Simulation summary

[r2SCAN meta-GGA] Na2LaTiO4 (space group #13): magnetic moment = 0.00 μB per atom
[DFT (PBE)] γ-ZrH (space group #131): magnetic moment = 0.00 μB per atom
[r2SCAN meta-GGA] CaLa4Sb4Te (space group #139): magnetic moment = 0.00 μB per atom
[r2SCAN meta-GGA] VRe4N3 (space group P-6m2): magnetic moment = 0.00 μB per atom